Pd2Si (P-62m), Fe2P-type, uniaxial tension along [10-10], other stress components relaxed by r2SCAN meta-GGA (remark: past the first instability in r2SCAN) -> volume change at 5% tensile strain 0.9 %, volume change at 7.5% tensile strain 1.2 %, volume change at 10% tensile strain 1.6 %, volume change at 12.5% tensile strain 1.6 %, volume change at 15% tensile strain 1.8 %, volume change at 17.5% tensile strain 2.4 %
amorphous In-Zn oxide (In:Zn = 2:1), Zn atom (bonded to 4 O; 3.34 Å from the defect) at an O vacancy holding one H (charge -1; as H on metal; the missing O was bonded to 2 In and 2 Zn; nearest metals Zn at 1.8 Å, In at 1.8 Å, Zn at 2.3 Å, In at 2.3 Å and Zn at 3.3 Å) by LAK on r²SCAN geometries (remark: such values missed their lab check; a learned potential made the glass; the structure isn't a minimum in HSE06; it may ionize in a larger cell; metals trap two of the electrons, and in HSE06 such forms are almost never as stable as charge +1; the sign means little, as η is near 1) -> ⁶⁷Zn quadrupole coupling constant (C_Q) 22.2 MHz